[HSE12] Hf4Zr2FeAs2 (Amm2): density of states N(E) averaged over approximately E_F ± 0.2 eV = 0.395 states/eV per atom
[PBEsol] Zr3CO (No. 148): density of states N(E) averaged over approximately E_F ± 0.2 eV = 0.433 states/eV per atom
[r2SCAN] LaPtPd2Ga2 (No. 65), under biaxial strain of -3.6% in the (010) plane: density of states N(E) averaged over approximately E_F ± 0.2 eV = 0.514 states/eV per atom, E_strained − E_unstrained = 41.12 meV/atom, mean in-plane stress σ_∥ (positive = tensile) = -10.27 GPa
[PBEsol+SOC] KFe2S2 (No. 139): density of states N(E) averaged over approximately E_F ± 0.2 eV = 0.366 states/eV per atom